Calculated properties

HSE run on monoclinic ZrO₂, substitutional As on the O site, 3-fold Zr-coordinated O site, mean distance 2.09 Å, total magnetic moment 0 μB for q = +1 and 1 μB for q = 0, metastable configuration for q = +1 (remark: it has rearranged away from the named sites; one charge is never the lowest (negative U)) finished: trap level E_t − E_v (0/+) = 3.74 eV, donor ionization energy (0/+) = 1.55 eV
DFT-LDA run on bilayer of HfSSe (S-Hf-Se from the bottom) on GaSe sliding from AbbA BcA to AbbA CaB stacking, stacking listed bottom to top, anions in uppercase, layers strained to a common in-plane lattice constant (remark: not checked against measurements; the LDA lacks long-range dispersion) finished: interlayer binding energy (in AbbA BcA stacking) = 10.36 meV/Å²
HSE06 on r2SCAN geometries run on non-crystalline In₂O₃, O atom (bonded to 4 In at 2.07 to 2.30 Å) (the higher in coupling of 2 such), quenched sample no. 5, free of defects (remark: such values missed their lab check; a learned potential made the glass) finished: nuclear quadrupole coupling constant C_Q of ¹⁷O = 2.69 MHz
ωB97M-V/SMD//B3LYP-D4 run on the aqueous cleavage of the Si-O bond of Si(CH2OH)(OH)2-OSiH3 (a cluster model of a low-k film or a silane's monolayer) by H3PO4, 3 further explicit waters, etchant at 1 mol/L, associative path (remark: this method missed its lab check) finished: electronic energy of the pre-reaction complex with respect to the separated reactants = -62.9 kJ mol⁻¹, electronic energy of the Si–O bond-forming first transition state with respect to the separated reactants = -27.7 kJ mol⁻¹, ΔE_elec of the first intermediate (adduct) vs. separated reactants = -34.1 kJ mol⁻¹, electronic energy of TS2 (H transfer) relative to the separated reactants = -12.3 kJ mol⁻¹, electronic energy of the adduct intermediate IM2 with respect to the separated reactants = -22.8 kJ mol⁻¹, electronic energy of TS3 (Si-O bond cleavage) relative to the separated reactants = -14.5 kJ mol⁻¹
RPBE//rev-vdW-DF2 run on elementary step N₂O* → N₂* + O* on CH₂CHCH₂-covered Rh(111) with 3.0 preadsorbed CH₂CHCH₂ per nm², slab cell with a surface area of 1.01 nm² (remark: no saddle was found on the path; the top lies below the separated reactants or products) finished: highest energy on the proposed pathway, referenced to products adsorbed on separate slabs = 2.31 eV, barrier along the proposed path, relative to the gas-phase reactant = 0.39 eV, change in energy of the proposed path's highest point on going from the clean to the covered surface, both measured from the gas = 0.00 eV
r²SCAN run on ZrSi2 in Cmcm, Pd migration by the interstitial mechanism, axes c < a < b (remark: not checked against measurements) finished: activation energy for migration within the (010) plane = 2.45 eV, upper bound on the migration barrier for three-dimensional diffusion = 5.00 eV, formation energy of the highest transition state for Pd migration, referenced to bulk Pd = 2.22 eV
DD-PBE0 run on hydrogen interstitial (H_i) in amorphous Sn-Zn oxide with Sn:Zn = 1:2 (remark: a learned potential made the glass; not checked against measurements; only 6 of 18 sites gave a value; in r2SCAN it would probably ionise first at some sites) finished: site-to-site spread (SD) of the lowest single-jump barrier, metal-site H to OH, q = -1 = 0.25 eV
GGA-PBEsol run on hydroxylated monoclinic HfO₂(-111) with terminal and bridging OH densities of 2.3 and 2.3 nm⁻² respectively, band of the antisymmetric C-H stretch of CH3 bonded to C (3 modes per cell) at the reacting site after the step O-H* + GaEt3 → O-GaEt2* + C2H6, 1.3 nm² per periodic cell (remark: not checked against measurements; the product may have lower forms; rough, from few k-points) finished: infrared intensity per cell, sum of the two in-plane polarizations = 63 km/mol